Calculated properties

Compound & Case & Functional & Remark & Result \\
\hline
clean (110) facet of W & reaction MoOCl4 → MoOCl3* + Cl* at a full inhibitor layer of butanethiol (bound by BuSH → C4H9* + S* + ½ H2; 2.7 per nm²), less one molecule per cell,, 1.48 nm² slab cell, gas phase at 10 Pa & transition-state theory on optB88-vdW//r²SCAN+rVV10 & not checked against measurements; other bonds change too; with estimated vibrations & log k$_b$ (base 10, backward reaction, s⁻¹) at 400 °C 7.4 \\
bare amorphous HfO2 & reaction [C4H9S]* + MoO2Cl2 → Cl* + [C4H9S]MoO2Cl at a full inhibitor layer of butanethiol (bound by BuSH → C4H9S* + H*; 0.8 per nm²), 1.19 nm² cell, gas at 10 Pa & transition-state theory on optB88-vdW//r²SCAN+rVV10 & not checked against measurements; an unconfirmed saddle; in the adsorbed product the ligand only bridges to the surface; one patch of a glass that a learned potential made; with estimated vibrations & log k$_b$ (base 10, backward reaction, s⁻¹) at 400 °C 7.8 \\
bare TiN(100) slab & reaction RuO4 → RuO3* + O* at a full inhibitor layer of trichloro(propyl)silane (bound by Si(nPr)Cl3 → SiC3H7Cl2* + Cl*; 1.7 per nm²), 1.78 nm² slab cell, gas phase at 10 Pa & transition-state theory on optB88-vdW//r²SCAN+rVV10 & not checked against measurements; with estimated vibrations & log k$_b$ (base 10, backward reaction, s⁻¹) at 250 °C 9.1 \\